formula & symmetry & case & functional & remark & E_form [eV] \\
\hline
P2 Ru2 Yb1 & I4/mmm, #139 & Ru_Yb^{0} center, 25-atom cell, from the pure elements & HSE06 & doubtful: it includes the strain energy of another functional's geometry & 3.60 \\
Cu1 Sc3 Si2 Zn3 & P31m, #157 & Vac_Sc^{0} center, 27-atom cell, from the pure elements & MACE-MPA-0 (machine-learned potential) & - & 2.86 \\
SrAgIn2 & Cmcm & neutral In-on-Ag antisite, 32-atom cell, from the pure elements & PBEsol & - & 0.11 \\
Ba2Ag2AsSb & P-6m2 & neutral As vacancy, 24-atom cell, from the pure elements & HSE06 & doubtful: it includes the strain energy of another functional's geometry & 3.35 \\
InGa3AsSb3 & Pmm2 & neutral Ga vacancy (site 2 of 3), 32-atom cell, from the pure elements & SOGGA11 & doubtful: it includes the strain energy of another functional's geometry & 1.36 \\
Cs2 F5 Zn1 & P4/mmm, #123 & Vac_F^{0} center (5-fold site), 32-atom cell, from the pure elements & r²SCAN+SOC & doubtful: it includes the strain energy of another functional's geometry & 0.54 \\
Cu1 La1 O1 Te1 & P4/nmm, #129 & Vac_Te^{0} center, 32-atom cell, from the pure elements & r²SCAN+D3(BJ) & - & 2.75 \\
Mg2Ti3AlS8 & R-3m & neutral Ti vacancy, 28-atom cell, from the pure elements & TM & doubtful: it includes the strain energy of another functional's geometry & 3.77 \\
Al1 Te2 Y6 & P-62m, #189 & Te_Y^{0} center (11-fold site), 27-atom cell, from the pure elements & r²SCAN+SOC & doubtful: it includes the strain energy of another functional's geometry & -1.56 \\
As2 Ga2 In5 Sb5 & R3m, #160 & Sb_In^{0} center (site 3 of 5), 42-atom cell, from the pure elements & HSE06 & doubtful: it includes the strain energy of another functional's geometry & 1.80 \\
Cr2 S3 Se1 & P3m1, #156 & Se_Cr^{0} center (next to 3 S and 3 Se), 24-atom cell, from the pure elements & rVV10 & doubtful & 4.94 \\
Ba2LaRuO6 & P-1 & neutral La-on-Ba antisite, 30-atom cell, from the pure elements & r²SCAN+rVV10 & not the ground state; doubtful: it includes the strain energy of another functional's geometry & -1.08 \\
Mo1 S3 Se1 W1 & Imm2, #44 & Vac_Mo^{0} center (site 2 of 2), 24-atom cell, from the pure elements & r²SCAN+D3(BJ)-ATM & - & 7.06 \\
Fe4 Hf1 Ta1 & F-43m, #216 & Ta_Fe^{0} center, 24-atom cell, from the pure elements & mBEEF & doubtful: it includes the strain energy of another functional's geometry & 0.55 \\
Ag1 Au2 & I4/mmm, #139 & B_i^{0} center, 27-atom cell, Ag-rich & r2SCAN & doubtful & 1.89 \\
In4Ga2As3Sb3 & Pm & neutral Sb-on-As antisite (site 3 of 3), 24-atom cell, from the pure elements & GAM & doubtful: it includes the strain energy of another functional's geometry & 0.41 \\
As1 Cu1 O4 & C2/c, #15 & Vac_Cu^{0} center, 36-atom cell, from the pure elements & r2SCAN & - & 6.59 \\
Zr4C2NO & R-3m & neutral O vacancy, 32-atom cell, from the pure elements & LDA & doubtful: it includes the strain energy of another functional's geometry & 5.49 \\
Ni2 Sn1 Ti2 & P4_2/mnm, #136 & Vac_Sn^{0} center, 40-atom cell, from the pure elements & PET-OMAD-S (machine-learned potential) & - & 3.35 \\
GaAl7P3As5 & Pm & neutral As vacancy (site 4 of 5), 32-atom cell, from the pure elements & r2SCAN & - & 4.51 \\
Pd6Sn2Te & P-62m & neutral Sn vacancy, 27-atom cell, from the pure elements & PET-OMat-S (machine-learned potential) & - & 2.11 \\
Co5NiAg2 & Cm & neutral Co vacancy (site 2 of 5), 24-atom cell, from the pure elements & r2SCAN & doubtful: it includes the strain energy of another functional's geometry & 0.99 \\
Mg2CdSn3O6 & Cm & neutral Cd vacancy, 48-atom cell, from the pure elements & rev-vdW-DF2 & doubtful: it includes the strain energy of another functional's geometry & 4.19 \\
CaPtPdAl2 & P4/nmm & neutral Al-on-Pt antisite, 40-atom cell, from the pure elements & HSE06 & doubtful: it includes the strain energy of another functional's geometry & 2.63 \\
F4 K2 O2 Ru1 & C2/m, #12 & H_i^{0} center, 36-atom cell, from the pure elements & r²SCAN+D3(BJ) & - & -1.17 \\
Ca1 Lu2 O4 & Fd-3m, #227 & Vac_O^{0} center, 28-atom cell, from the pure elements & r2SCAN & - & 6.96 \\
double perovskite Ba2LuIrO6 & - & Vac_O^{0} center, 30-atom cell, from the pure elements & MACE-MPA-0 (machine-learned potential) & - & 3.76 \\
Co4 Fe1 Ta1 & F-43m, #216 & Fe_Co^{0} center, 24-atom cell, from the pure elements & r2SCAN & doubtful & -0.07 \\
N2 S1 Zr3 & P6_3/mmc, #194 & N_i^{0} center, 48-atom cell, from the pure elements & PET-OMAD-S (machine-learned potential) & - & 1.66 \\
Al1 Cu4 Hf1 & F-43m, #216 & Hf_Cu^{0} center, 48-atom cell, from the pure elements & OFR2 & doubtful: it includes the strain energy of another functional's geometry & 1.57 \\
Fe1 La2 Na1 O6 & R-3, #148 & Vac_La^{0} center, 30-atom cell, from the pure elements & r²SCAN+rVV10 & - & 13.57 \\
Ca1 Mg5 Se6 & C2/m, #12 & Se_i^{0} center, 36-atom cell, from the pure elements & r2SCAN & - & 2.01 \\